{"formula": "diamond cubic Si", "sg": "Fd-3m", "case": "In on Si's site", "xc": "DD-RSH-CAM", "nearest-neighbour In–Si distance, charge state -1 [Å]": 2.51, "off-center distance of the In dopant, charge state -1 [Å]": 0.01}
{"formula": "O interstitial in amorphous In-Ga-Zn-O (In:Ga:Zn = 5:1:6)", "case": "charge -2, as an oxide ion, with O bonded to Ga at 1.92 Å, Zn at 1.98 Å, In at 2.16 Å", "xc": "r²SCAN", "remark": "a learned potential made the glass", "highest harmonic vibrational frequency of the defect atoms (host fixed) [cm⁻¹]": 541, "Bader charge of that O [e]": -1.30}